DFT results

According to ωB97X-D3(BJ), the gas-phase protolysis Ti(N(CH3)2)4 + CH3CH(CH3)OH → Ti(CH3CH(CH3)O)(N(CH3)2)3 + HN(CH3)2 has a Ti-O distance (new bond in the first product) of 1.81 Å, a Ti-O Mayer bond order (new bond in the first product) of 0.90, a Hirshfeld charge on the Ti in the first product of 0.53 e, a H-N distance (new bond in the second product) of 1.01 Å and a H-N Mayer bond order (new bond in the second product) of 0.98. According to B3LYP-D4/C-PCM, the third transition state in the aqueous cleavage of the Ti-O bond of Ti(OSiH3)2(OH)-OSiH3 (a cluster model of a silicate of Ti) by HF2⁻ (3 further explicit waters, etchant at 1 mol/L, a path on which the metal first binds the new group; at this point: H transfer) has a Ti-O distance (bond to the leaving group) of 2.074 Å and a magnitude of the imaginary frequency of 292 cm-1.